crystal, case, method, remark, transition-state energy (relative to the separated reactants) [eV], reaction energy (from the separated reactants to the adsorbed products) [eV]
amorphous HfO2 film surface with an areal OH density of 6.7/nm², "reaction [C5H7O2]* + MoCl5 → Cl* + [C5H7O2]MoCl4* at a full inhibitor layer of acetylacetone (enol) (bound by Hacac + OH* → C5H7O2* + H2O; 3.3 per nm²), supercell area of 1.19 nm²", optB88-vdW//r²SCAN+rVV10, not checked against measurements; one patch of a glass that a learned potential made, 0.35, -0.12